Simulation summary

optPBE-vdW run on YOBr [R-3m], on the lattice of YOCl finished: calculated E_gap = 3.7 eV